amorphous Ta4N5 with one added Cu atom, optimized from starting points in the largest free-volume pockets, avg. over sites by PBEsol on r2SCAN geometries (remark: the same calculation in r2SCAN missed its lab check; a learned potential made the glass; the glass settled further at some sites; single hops understate the barrier to diffusion) -> minimum migration energy for one hop 1.14 eV, solution energy at the easiest hop's saddle against bulk Cu 1.91 eV
amorphous W64B20N16 with one added Ir atom, optimized from starting points in the largest free-volume pockets, avg. over sites by RPBE on r2SCAN geometries (remark: the same calculation in r2SCAN missed its lab check; a learned potential made the glass; other atoms move most in some hops; single hops understate the barrier to diffusion) -> minimum migration energy for one hop 2.01 eV, solution energy at the easiest hop's saddle against bulk Ir 2.19 eV
amorphous Ta50N32O18 with one added Al atom, optimized from starting points in the largest free-volume pockets, avg. over sites by r2SCAN meta-GGA (remark: this method missed its lab check; a learned potential made the glass; the glass settled further at some sites; single hops understate the barrier to diffusion) -> minimum migration energy for one hop 1.00 eV, solution energy at the easiest hop's saddle against bulk Al 0.79 eV
an extra W atom in amorphous WN, relaxed from the largest voids, mean over sites by PBEsol on r2SCAN geometries (remark: the same calculation in r2SCAN missed its lab check; a learned potential made the glass; single hops understate the barrier to diffusion) -> minimum migration energy for one hop 1.46 eV, solution energy at the easiest hop's saddle against bulk W 1.68 eV
an extra Mo atom in amorphous Cu50Zr50, relaxed from the largest voids, mean over sites by PBEsol on r2SCAN geometries (remark: the same calculation in r2SCAN missed its lab check; a learned potential made the glass; single hops understate the barrier to diffusion) -> minimum migration energy for one hop 0.99 eV
amorphous Ta4N5 with one added Mg atom, optimized from starting points in the largest free-volume pockets, avg. over sites by r2SCAN meta-GGA (remark: this method missed its lab check; a learned potential made the glass; the glass settled further at some sites; other atoms move most in some hops; single hops understate the barrier to diffusion) -> minimum migration energy for one hop 1.24 eV, solution energy at the easiest hop's saddle against bulk Mg 0.93 eV
amorphous Mo2C with one added Rh atom, optimized from starting points in the largest free-volume pockets, avg. over sites by RPBE on r2SCAN geometries (remark: the same calculation in r2SCAN missed its lab check; a learned potential made the glass; some hops end in hardly any well; single hops understate the barrier to diffusion) -> minimum migration energy for one hop 2.06 eV, solution energy at the easiest hop's saddle against bulk Rh 2.80 eV
an extra Ga atom in amorphous Ti37Al27C36, relaxed from the largest voids, mean over sites by PBEsol on r2SCAN geometries (remark: the same calculation in r2SCAN missed its lab check; a learned potential made the glass; some hops don't start from their lowest state; single hops understate the barrier to diffusion) -> minimum migration energy for one hop 1.05 eV, solution energy at the easiest hop's saddle against bulk Ga 1.22 eV
amorphous Ti47N33O20 with one added Rh atom, optimized from starting points in the largest free-volume pockets, avg. over sites by PBEsol on r2SCAN geometries (remark: the same calculation in r2SCAN missed its lab check; a learned potential made the glass; the glass settled further at some sites; some hops end in hardly any well; single hops understate the barrier to diffusion) -> minimum migration energy for one hop 1.21 eV, solution energy at the easiest hop's saddle against bulk Rh 2.12 eV
amorphous Ta36Si14N50 with one added Nb atom, optimized from starting points in the largest free-volume pockets, avg. over sites by RPBE on r2SCAN geometries (remark: the same calculation in r2SCAN missed its lab check; a learned potential made the glass; the glass settled further at some sites; some hops end in hardly any well; single hops understate the barrier to diffusion) -> minimum migration energy for one hop 1.46 eV, solution energy at the easiest hop's saddle against bulk Nb 1.44 eV
an extra W atom in amorphous Ti42C17N41, relaxed from the largest voids, mean over sites by PBEsol on r2SCAN geometries (remark: the same calculation in r2SCAN missed its lab check; a learned potential made the glass; the glass settled further at some sites; single hops understate the barrier to diffusion) -> minimum migration energy for one hop 1.25 eV, solution energy at the easiest hop's saddle against bulk W 1.69 eV
an extra Cu atom in amorphous Cu50Ta50, relaxed from the largest voids, mean over sites by PBEsol on r2SCAN geometries (remark: the same calculation in r2SCAN missed its lab check; a learned potential made the glass; single hops understate the barrier to diffusion) -> minimum migration energy for one hop 0.93 eV
amorphous Ta2N with one added Re atom, optimized from starting points in the largest free-volume pockets, avg. over sites by PBEsol on r2SCAN geometries (remark: the same calculation in r2SCAN missed its lab check; a learned potential made the glass; a lower path may be missing; single hops understate the barrier to diffusion) -> minimum migration energy for one hop 1.98 eV, solution energy at the easiest hop's saddle against bulk Re 2.38 eV
amorphous Ru72B28 with one added Ir atom, optimized from starting points in the largest free-volume pockets, avg. over sites by RPBE on r2SCAN geometries (remark: the same calculation in r2SCAN missed its lab check; a learned potential made the glass; single hops understate the barrier to diffusion) -> minimum migration energy for one hop 1.80 eV
amorphous WN with one added Bi atom, optimized from starting points in the largest free-volume pockets, avg. over sites by PBEsol on r2SCAN geometries (remark: the same calculation in r2SCAN missed its lab check; a learned potential made the glass; some hops end in hardly any well; other atoms move most in some hops; the glass settled further at some sites; single hops understate the barrier to diffusion) -> minimum migration energy for one hop 2.69 eV, solution energy at the easiest hop's saddle against bulk Bi 4.22 eV
amorphous TiN with one added Pt atom, optimized from starting points in the largest free-volume pockets, avg. over sites by PBEsol on r2SCAN geometries (remark: the same calculation in r2SCAN missed its lab check; a learned potential made the glass; other atoms move most in some hops; the glass settled further at some sites; single hops understate the barrier to diffusion) -> minimum migration energy for one hop 1.81 eV, solution energy at the easiest hop's saddle against bulk Pt 2.27 eV
amorphous MoN with one added W atom, optimized from starting points in the largest free-volume pockets, avg. over sites by r2SCAN meta-GGA (remark: this method missed its lab check; a learned potential made the glass; other atoms move most in some hops; some hops end in hardly any well; single hops understate the barrier to diffusion) -> minimum migration energy for one hop 1.23 eV, solution energy at the easiest hop's saddle against bulk W 2.01 eV
amorphous Ta50N32O18 with one added Ir atom, optimized from starting points in the largest free-volume pockets, avg. over sites by RPBE on r2SCAN geometries (remark: the same calculation in r2SCAN missed its lab check; a learned potential made the glass; the glass settled further at some sites; single hops understate the barrier to diffusion) -> minimum migration energy for one hop 1.59 eV, solution energy at the easiest hop's saddle against bulk Ir 2.66 eV
single interstitial V atom in a-Ta36Si14N50, optimized from starting points in the largest free-volume pockets, avg. over sites by PBEsol on r2SCAN geometries (remark: the same calculation in r2SCAN missed its lab check; a learned potential made the glass; the glass settled further at some sites; other atoms move most in some hops; single hops understate the barrier to diffusion) -> minimum migration energy for one hop 1.23 eV, solution energy at the easiest hop's saddle against bulk V 0.53 eV
an extra Mo atom in amorphous W64B20N16, relaxed from the largest voids, mean over sites by r2SCAN meta-GGA (remark: this method missed its lab check; a learned potential made the glass; single hops understate the barrier to diffusion) -> minimum migration energy for one hop 2.46 eV, solution energy at the easiest hop's saddle against bulk Mo 3.03 eV
amorphous Pd78Cu6Si16 with one added Ir atom, optimized from starting points in the largest free-volume pockets, avg. over sites by PBEsol on r2SCAN geometries (remark: the same calculation in r2SCAN missed its lab check; a learned potential made the glass; single hops understate the barrier to diffusion) -> minimum migration energy for one hop 1.05 eV
amorphous Ni60Nb40 with one added Al atom, optimized from starting points in the largest free-volume pockets, avg. over sites by r2SCAN meta-GGA (remark: this method missed its lab check; a learned potential made the glass; single hops understate the barrier to diffusion) -> minimum migration energy for one hop 1.60 eV
amorphous Hf41Si11N48 with one added W atom, optimized from starting points in the largest free-volume pockets, avg. over sites by r2SCAN meta-GGA (remark: this method missed its lab check; a learned potential made the glass; single hops understate the barrier to diffusion) -> minimum migration energy for one hop 1.48 eV, solution energy at the easiest hop's saddle against bulk W 3.48 eV
amorphous Ti42C17N41 with one added Pd atom, optimized from starting points in the largest free-volume pockets, avg. over sites by r2SCAN meta-GGA (remark: this method missed its lab check; a learned potential made the glass; other atoms move most in some hops; some hops end in hardly any well; single hops understate the barrier to diffusion) -> minimum migration energy for one hop 0.94 eV, solution energy at the easiest hop's saddle against bulk Pd 1.35 eV
amorphous Ta36Si14N50 with one added W atom, optimized from starting points in the largest free-volume pockets, avg. over sites by r2SCAN meta-GGA (remark: this method missed its lab check; a learned potential made the glass; the glass settled further at some sites; a lower path may be missing; single hops understate the barrier to diffusion) -> minimum migration energy for one hop 2.04 eV, solution energy at the easiest hop's saddle against bulk W 3.37 eV
amorphous TaC with one added Ag atom, optimized from starting points in the largest free-volume pockets, avg. over sites by PBEsol on r2SCAN geometries (remark: the same calculation in r2SCAN missed its lab check; a learned potential made the glass; other atoms move most in some hops; the glass settled further at some sites; some hops don't start from their lowest state; single hops understate the barrier to diffusion) -> minimum migration energy for one hop 1.72 eV, solution energy at the easiest hop's saddle against bulk Ag 2.30 eV
amorphous Ta4N with one added Al atom, optimized from starting points in the largest free-volume pockets, avg. over sites by PBEsol on r2SCAN geometries (remark: the same calculation in r2SCAN missed its lab check; a learned potential made the glass; single hops understate the barrier to diffusion) -> minimum migration energy for one hop 2.01 eV, solution energy at the easiest hop's saddle against bulk Al 1.63 eV
amorphous Hf41Si11N48 with one added Cu atom, optimized from starting points in the largest free-volume pockets, avg. over sites by r2SCAN meta-GGA (remark: this method missed its lab check; a learned potential made the glass; other atoms move most in some hops; some hops don't start from their lowest state; single hops understate the barrier to diffusion) -> minimum migration energy for one hop 0.82 eV, solution energy at the easiest hop's saddle against bulk Cu 1.41 eV
an extra Ru atom in amorphous W4N, relaxed from the largest voids, mean over sites by PBEsol on r2SCAN geometries (remark: the same calculation in r2SCAN missed its lab check; a learned potential made the glass; other atoms move most in some hops; single hops understate the barrier to diffusion) -> minimum migration energy for one hop 1.39 eV, solution energy at the easiest hop's saddle against bulk Ru 2.30 eV
amorphous WN with one added Sn atom, optimized from starting points in the largest free-volume pockets, avg. over sites by r2SCAN meta-GGA (remark: this method missed its lab check; a learned potential made the glass; other atoms move most in some hops; the glass settled further at some sites; single hops understate the barrier to diffusion) -> minimum migration energy for one hop 1.60 eV, solution energy at the easiest hop's saddle against bulk Sn 3.52 eV
an extra Ir atom in amorphous NbN, relaxed from the largest voids, mean over sites by RPBE on r2SCAN geometries (remark: the same calculation in r2SCAN missed its lab check; a learned potential made the glass; other atoms move most in some hops; the glass settled further at some sites; single hops understate the barrier to diffusion) -> minimum migration energy for one hop 1.72 eV, solution energy at the easiest hop's saddle against bulk Ir 2.53 eV
amorphous Ta36Si14N50 with one added Si atom, optimized from starting points in the largest free-volume pockets, avg. over sites by RPBE on r2SCAN geometries (remark: the same calculation in r2SCAN missed its lab check; a learned potential made the glass; some hops don't start from their lowest state; the glass settled further at some sites; single hops understate the barrier to diffusion) -> minimum migration energy for one hop 1.06 eV, solution energy at the easiest hop's saddle against bulk Si 1.85 eV